Computed values

crystal & symmetry & case & method & remark & result \\
\hline
rutile-type chromium dioxide & - & chromium-site indium, 1/8 substitution & GGA-PBEsol & doubtful: the average over energy may be far from the value at the Fermi level itself, and can even change the other way & spin polarization near the Fermi level 96.18 % \\
CdCuO2 & P3m1, trigonal & copper-site iron (site 2 of 2), 25% Fe-doped & GGA-PBEsol & doubtful & spin polarization near the Fermi level -24.50 %; total spin magnetic moment of the cell 5.776 μ_B \\
Ni3Fe & - & film, in (111) orientation,, ~10 Å thick, outermost Ni replaced by Co & revPBE & doubtful & spin polarization near the Fermi level -68.08 % \\
CeRuPO & P4/nmm, tetragonal & - & GGA-PBEsol & - & spin polarization near the Fermi level 58.67 %; largest local magnetic moment (spin contribution) 0.483 μ_B \\
Mg3NiO4 & Pm-3m, cubic & - & GGA-PBE & not the ground state; doubtful & spin polarization near the Fermi level -22.79 % \\
Co3RhAl4 & Im-3m, cubic & aluminum-site iron, 1/16 substitution & GGA-PBE & - & spin polarization near the Fermi level 10.66 % \\
B2 cobalt aluminide & Pm-3m, cubic & neutral cobalt vacancy, 32-atom simulation cell & GGA-PBE & - & spin polarization near the Fermi level 2.05 %; largest local magnetic moment (spin contribution) 0.116 μ_B \\
Mn6Ni16Ge7 & Fm-3m, cubic & germanium-site silicon (site 1 of 2), 1/7 substitution & GGA-PBEsol & doubtful: the average over energy may be far from the value at the Fermi level itself, and can even change the other way & spin polarization near the Fermi level -12.05 % \\
L10 NiFe & P4/mmm, tetragonal & (110) face, 8.7 Å slab & GGA-PBE & doubtful & spin polarization near the Fermi level -58.36 % \\
half-Heusler NiMnSb & - & (110) face, 4.1 Å slab & GGA-PBEsol & doubtful: the average over energy may be far from the value at the Fermi level itself, and can even change the other way & spin polarization near the Fermi level 63.72 % \\
CuCr2Se4 & I41/amd & Sb substituting for Cu, 1 in 4 & BLYP & - & spin polarization near the Fermi level 72.69 %; total spin magnetic moment of the cell 22.06 μ_B; largest local magnetic moment (spin contribution) 2.822 μ_B \\
Ni6CuAu5 & Pmm2, orthorhombic & - & r²SCAN & doubtful & spin polarization near the Fermi level -56.58 % \\
Cu3Al2 & - & (001) film, about 10 Å thick ({103} on the underlying tetragonal axes), with Co for the outermost Al & LDA & - & spin polarization near the Fermi level -47.94 %; largest local magnetic moment (spin contribution) 0.904 μ_B \\
Fe6AlInC2 & Fm-3m, cubic & - & GGA-PBEsol & - & spin polarization near the Fermi level -41.05 %; maximum zone-centre phonon frequency ω_max of the modelled cell 753.2 1/cm; Fe3AlC–Fe3InC mixing energy (Pm-3m endmembers as reference) 12.32 meV per atom \\
MnFeTe2 & P-3m1 & (11-20) surface, 6.2 Å film & GGA-PBE & doubtful & spin polarization near the Fermi level -25.76 % \\
B2 CoFe & - & (110) face, 11.9 Å slab & LDA & doubtful & spin polarization near the Fermi level -61.40 % \\
iron (Fe) & - & film, in (110) orientation,, ~11 Å thick, outermost Fe replaced by Ir & r²SCAN & - & spin polarization near the Fermi level -39.10 % \\
MnNiP & P-62m & Cu substituting for Ni, 16.7% Cu & LDA & doubtful: the average over energy may be far from the value at the Fermi level itself, and can even change the other way & spin polarization near the Fermi level -42.57 % \\
TiAg3 & Pm-3m, cubic & titanium-site hafnium, 25% Hf-doped & GGA-PBEsol & - & spin polarization near the Fermi level 36.77 %; largest local magnetic moment (spin contribution) 1.300 μ_B \\
full-Heusler VMn2Al & - & - & GGA-PBEsol & doubtful: the average over energy may be far from the value at the Fermi level itself, and can even change the other way & spin polarization near the Fermi level -75.82 % \\
B2 HfCo & Pm-3m & - & GGA-PBEsol & doubtful & spin polarization near the Fermi level -11.39 % \\
FeCo4 & I4/mmm, tetragonal & (110) face, 5.3 Å slab & GGA-PBE & - & spin polarization near the Fermi level -73.69 %; largest local magnetic moment (spin contribution) 2.864 μ_B \\
CoPd & R-3m, rhombohedral & (11-20) face, 9.2 Å slab & GGA-PBEsol & doubtful & spin polarization near the Fermi level -69.05 % \\
VSnSe4 & C2/m, monoclinic & two-dimensional (2D) nanosheet, 1-layer slab & r²SCAN & doubtful & spin polarization near the Fermi level 63.68 % \\